{"compound": "orthorhombic Hf(CN2)2", "space_group": "Pbcn, orthorhombic", "method": "r²SCAN+rVV10", "volumetric mass density [g/cm^3]": 4.10, "formation energy with respect to competing phases [meV per atom]": 46, "atomization energy per atom [eV per atom]": 6.54}
{"compound": "hexagonal Zr4SiC2", "space_group": "P6_3/mmc, hexagonal", "method": "r2SCAN meta-GGA", "atomic volume [Å³ per atom]": 16.7}
{"compound": "monoclinic LuMoO4", "space_group": "C2/c, monoclinic", "method": "Boltzmann equation in the hybrid HSE06", "remark": "without scattering by spins", "anisotropy factor κ_lat(max)/κ_lat(min) at T = 300 K from the BTE with the HSE06 hybrid functional": 1.31, "lattice thermal conductivity along the least conductive direction at 300 K (BTE, HSE06) [W/(m K)]": 4.42, "orientation-averaged phonon thermal conductivity at 300 K calculated with the HSE06 hybrid functional [W/(m K)]": 5.25}
{"compound": "trigonal CaMgZnAs2", "space_group": "P3m1, trigonal", "system": "temperature: 300", "method": "r²SCAN+rVV10", "largest eigenvalue of κ_lat (r2SCAN, phonon BTE, T = 300 K) [W/(m K)]": 5.34, "isotope-pure κph at T = 300 K, averaged over directions (BTE, r2SCAN) [W/(m K)]": 4.91, "fractional four-phonon contribution to the inverse lifetime of heat-carrying phonons at 300 K from Boltzmann transport theory at the r2SCAN level [%]": 9.1, "Λ50 at 300 K (phonon BTE, r2SCAN) [nm]": 22.3, "BTE-calculated LTC along the a axis at 300 K using r2SCAN [W/(m K)]": 5.34, "lattice thermal conductivity along the b axis at 300 K (BTE, r2SCAN) [W/(m K)]": 5.34}
{"compound": "Sc12Ni5In", "space_group": "Immm", "method": "anisotropic Eliashberg theory in r²SCAN", "anisotropic Migdal–Eliashberg critical temperature Tc calculated with r²SCAN [K]": 3.1}
{"compound": "orthorhombic TaI2Br2", "space_group": "Immm, orthorhombic", "method": "HSE06+D3", "calculated E_gap [eV]": 1.77}
{"compound": "γ-CuMoO4", "method": "r²SCAN+U", "modulus of elasticity in shear [GPa]": 40, "elastic modulus [GPa]": 104}
{"compound": "Zr2Ge3Si", "space_group": "Pmma", "method": "r2SCAN meta-GGA", "formation energy [eV per atom]": -0.62}